Simulation summary

compound, symmetry, theory, result
ZrNiGe, Pnma, r2SCAN, imaginary part of the interband dielectric function at 3 eV 14; imaginary part of the interband dielectric function at 5 eV 10
Lu2RhIr, Fm-3m, r2SCAN, imaginary part of the interband dielectric function at 0.5 eV 122; imaginary part of the interband dielectric function at 0.75 eV 71; imaginary part of the interband dielectric function at 1 eV 48; imaginary part of the interband dielectric function at 1.25 eV 26; imaginary part of the interband dielectric function at 1.5 eV 20; imaginary part of the interband dielectric function at 2 eV 9.7
Pd₅Cu₂Au, I4/mmm, r2SCAN, imaginary part of the interband dielectric function at 0.5 eV 58; imaginary part of the interband dielectric function at 0.75 eV 37; imaginary part of the interband dielectric function at 1 eV 31; imaginary part of the interband dielectric function at 1.25 eV 26; imaginary part of the interband dielectric function at 1.5 eV 24; imaginary part of the interband dielectric function at 2 eV 17
Pb₈Te, I4/mmm, r2SCAN, imaginary part of the interband dielectric function at 0.5 eV 161; imaginary part of the interband dielectric function at 0.75 eV 76; imaginary part of the interband dielectric function at 1 eV 53; imaginary part of the interband dielectric function at 1.25 eV 31; imaginary part of the interband dielectric function at 1.5 eV 24; imaginary part of the interband dielectric function at 2 eV 24
La₄RuPt, C2/c, r2SCAN, imaginary part of the interband dielectric function at 3 eV 13; imaginary part of the interband dielectric function at 5 eV 8.3
Sc₂W₃Si₄, P2₁/c, r2SCAN, imaginary part of the interband dielectric function at 0.5 eV 82; imaginary part of the interband dielectric function at 0.75 eV 42; imaginary part of the interband dielectric function at 1 eV 32; imaginary part of the interband dielectric function at 1.25 eV 29; imaginary part of the interband dielectric function at 1.5 eV 26; imaginary part of the interband dielectric function at 2 eV 20
Sr3In9Sn2, Immm, r2SCAN, imaginary part of the interband dielectric function at 3 eV 13; imaginary part of the interband dielectric function at 5 eV 3.3
IrNb4S8, P63/mmc, r2SCAN, imaginary part of the interband dielectric function at 0.5 eV 21; imaginary part of the interband dielectric function at 0.75 eV 17; imaginary part of the interband dielectric function at 1 eV 12; imaginary part of the interband dielectric function at 1.25 eV 7.6; imaginary part of the interband dielectric function at 1.5 eV 12; imaginary part of the interband dielectric function at 2 eV 8.7
La₂MgRh₅B₂, P4/mbm, r2SCAN, imaginary part of the interband dielectric function at 3 eV 12; imaginary part of the interband dielectric function at 5 eV 11
CoIrGaAl, F4̄3m, r2SCAN, imaginary part of the interband dielectric function at 3 eV 11; imaginary part of the interband dielectric function at 5 eV 6.6
Y₃Pd₂Au, Cmmm, r2SCAN, imaginary part of the interband dielectric function at 0.5 eV 33; imaginary part of the interband dielectric function at 0.75 eV 11; imaginary part of the interband dielectric function at 1 eV 8.0; imaginary part of the interband dielectric function at 1.25 eV 8.2; imaginary part of the interband dielectric function at 1.5 eV 7.0; imaginary part of the interband dielectric function at 2 eV 7.7
LaSc₃Au₂, Pmc2₁, r2SCAN, imaginary part of the interband dielectric function at 3 eV 10; imaginary part of the interband dielectric function at 5 eV 4.9
Ta₂CTe₂, P3̄m1, r2SCAN+rVV10, imaginary part of the interband dielectric function at 3 eV 14; imaginary part of the interband dielectric function at 5 eV 9.7
Sc₆RuSn₂, P6̄2m, r2SCAN, imaginary part of the interband dielectric function at 3 eV 14; imaginary part of the interband dielectric function at 5 eV 8.0
ZrPd₈Ga₂, C2/m, r2SCAN, imaginary part of the interband dielectric function at 3 eV 15; imaginary part of the interband dielectric function at 5 eV 7.2
TiGe, Pnma, r2SCAN, imaginary part of the interband dielectric function at 3 eV 11; imaginary part of the interband dielectric function at 5 eV 14